{"compound": "GeSi3O8", "space_group": "C2", "method": "PBEsol", "lattice constant a [angstrom]": 7.115, "b lattice parameter [angstrom]": 7.110, "c-axis length [angstrom]": 7.011, "crystal density [g/cm3]": 2.668, "average nearest-neighbor distance [angstrom]": 1.633, "β angle of the conventional unit cell [deg]": 90.26}
{"compound": "Ti2PN", "space_group": "P4/mmm", "system": "6 GPa", "method": "PBE", "lattice constant a [angstrom]": 3.259, "c-axis length [angstrom]": 4.628, "crystal density [g/cm3]": 4.752, "average nearest-neighbor distance [angstrom]": 2.305, "smallest first-neighbour distance of titanium [angstrom]": 2.305, "longest Ti bond length in the first coordination shell [angstrom]": 2.314}
{"compound": "Cu4Cl3Br", "space_group": "P3m1", "system": "-1.2% [1-100] uniaxial strain", "method": "PBEsol", "lattice constant a [angstrom]": 3.742, "c-axis length [angstrom]": 12.56, "crystal density [g/cm3]": 4.757, "average nearest-neighbor distance [angstrom]": 2.290, "smallest first-neighbour distance of copper [angstrom]": 2.241, "longest Cu bond length in the first coordination shell [angstrom]": 2.411}
{"compound": "CdHgO2", "space_group": "P4/mmm", "system": "under biaxial strain of +3% in the (001) plane", "method": "PBE", "lattice constant a [angstrom]": 3.546, "c-axis length [angstrom]": 4.675, "crystal density [g/cm3]": 9.742, "average nearest-neighbor distance [angstrom]": 2.338, "smallest first-neighbour distance of cadmium [angstrom]": 2.338, "longest Cd bond length in the first coordination shell [angstrom]": 2.508}
{"compound": "Ba3Mn2WO9", "space_group": "P63/mmc", "method": "PBE+U", "lattice constant a [angstrom]": 5.808, "c-axis length [angstrom]": 14.43}
{"compound": "SnZr2CGe2", "space_group": "I-4m2", "system": "under biaxial strain of -1.5% in the (001) plane", "method": "r²SCAN", "lattice constant a [angstrom]": 3.967, "c-axis length [angstrom]": 17.92, "crystal density [g/cm3]": 5.401, "average nearest-neighbor distance [angstrom]": 2.401, "smallest first-neighbour distance of germanium [angstrom]": 2.606, "longest Ge bond length in the first coordination shell [angstrom]": 2.710}
{"compound": "ZrTaTi2Si4", "space_group": "Pmmm", "method": "PBEsol", "lattice constant a [angstrom]": 3.647, "b lattice parameter [angstrom]": 4.429, "c-axis length [angstrom]": 7.592, "crystal density [g/cm3]": 6.504, "average nearest-neighbor distance [angstrom]": 2.615}
{"compound": "Li2ZrWO6", "space_group": "R3", "system": "under biaxial strain of -3% in the (0001) plane", "method": "PBE", "lattice constant a [angstrom]": 5.066, "c-axis length [angstrom]": 14.31, "crystal density [g/cm3]": 6.028, "average nearest-neighbor distance [angstrom]": 1.932, "smallest first-neighbour distance of lithium [angstrom]": 1.954, "longest Li bond length in the first coordination shell [angstrom]": 2.265}
{"compound": "51R-SiC", "method": "PBEsol", "lattice constant a [angstrom]": 3.080, "c-axis length [angstrom]": 128.5, "crystal density [g/cm3]": 3.216, "average nearest-neighbor distance [angstrom]": 1.886, "shortest distance between silicon and a neighbouring atom [angstrom]": 1.885, "experiment": "a = 3.08, c = 129 Å (51R), density 3.218 g/cm³ (51R, 300 K)"}
{"compound": "WTe2", "system": "sheet, in-plane uniaxial ε = +4%, ⊥ shortest lattice translation", "method": "PBE", "lattice constant a [angstrom]": 3.431, "b lattice parameter [angstrom]": 6.564, "average nearest-neighbor distance [angstrom]": 2.754, "z_max − z_min of the atomic positions [angstrom]": 4.142, "smallest first-neighbour distance of tellurium [angstrom]": 2.707, "longest Te bond length in the first coordination shell [angstrom]": 2.901}
{"compound": "Ba3ZrTi2O9", "space_group": "Amm2", "system": "under biaxial strain of -1% in the (001) plane", "method": "r²SCAN", "lattice constant a [angstrom]": 4.039, "b lattice parameter [angstrom]": 5.690, "c-axis length [angstrom]": 17.34, "crystal density [g/cm3]": 6.189, "average nearest-neighbor distance [angstrom]": 2.139, "smallest first-neighbour distance of titanium [angstrom]": 1.904}
{"compound": "cristobalite-type GeO2", "space_group": "P41212", "system": "under biaxial strain of -1.2% in the (001) plane", "method": "PBEsol", "lattice constant a [angstrom]": 4.921, "c-axis length [angstrom]": 7.226, "crystal density [g/cm3]": 3.972, "average nearest-neighbor distance [angstrom]": 1.754, "smallest first-neighbour distance of oxygen [angstrom]": 1.754, "longest O bond length in the first coordination shell [angstrom]": 1.756, "experiment": "unstrained GeO2 (tetragonal, P42/mnm): density 6.24 g/cm³; unstrained GeO2 (α-cristobalite type, P41212): a = 4.99, c = 7.06 Å"}
{"compound": "Be8MnZn4", "space_group": "I4/mmm", "method": "PBE", "lattice constant a [angstrom]": 7.804, "c-axis length [angstrom]": 4.509}
{"compound": "Ga2TeSe", "space_group": "P-6m2", "system": "-1.6% uniaxial strain along [1-100]", "method": "PBE+D3(BJ)", "lattice constant a [angstrom]": 3.890, "c-axis length [angstrom]": 16.32, "crystal density [g/cm3]": 5.320, "average nearest-neighbor distance [angstrom]": 2.505, "smallest first-neighbour distance of tellurium [angstrom]": 2.630, "longest Te bond length in the first coordination shell [angstrom]": 2.637}
{"compound": "hexagonal antiperovskite NaBa3N", "method": "PBEsol", "lattice constant a [angstrom]": 8.358, "c-axis length [angstrom]": 6.858, "crystal density [g/cm3]": 3.594, "average nearest-neighbor distance [angstrom]": 2.999, "smallest first-neighbour distance of barium [angstrom]": 2.701, "longest Ba bond length in the first coordination shell [angstrom]": 2.701, "experiment": "a = 8.441, c = 6.982 Å (hexagonal antiperovskite)"}
{"compound": "GaSnC2", "space_group": "R-3m", "system": "7.5 GPa", "method": "PBE", "lattice constant a [angstrom]": 3.224, "c-axis length [angstrom]": 15.60, "crystal density [g/cm3]": 7.538, "average nearest-neighbor distance [angstrom]": 2.251, "mean C-site bond distance (CN = 6) [angstrom]": 2.271}